DFT results

r²SCAN+D3(BJ)-ATM gives CsKGaCl₅ (Imm2) a mean electron mass of 0.65 m_e.

GGA-PBEsol predicts that Cs₂ZnO₂ (Ibam) has a mean electron mass of 0.31 m_e.

MS1 predicts that Sr2MgO2ClBr (I4mm) has a mean electron mass of 0.36 m_e.

rVV10 gives Hg3Ga3Te2SeI3 (P31m) a mean electron mass of 0.13 m_e.

r²SCAN gives CaSn₄Se₃S₂ (Cm) (remark: doubtful) a mean electron mass of 0.25 m_e.

r²SCAN predicts that Na₂HfF₆ (P6̄2m) (remark: doubtful) has a mean electron mass of 1.70 m_e.

LDA predicts that CsKTe (R3̄m) has a mean electron mass of 0.31 m_e.

r²SCAN predicts that Lu₂C₃N₆ (C2/m) has a mean electron mass of 0.76 m_e.

PBEsol+SOC predicts that ordered LaAl₀.₅Ga₀.₅O₃ (R3̄) has a mean electron mass of 1.32 m_e.

LDA predicts that LiTiPdAl (F4̄3m) has a mean electron mass of 2.22 m_e.

GGA-PBEsol predicts that Fr₂MgTe₂ (Ibam) has a mean electron mass of 0.20 m_e.

rVV10 gives Pb4AtI7 (Cm) a mean electron mass of 0.29 m_e.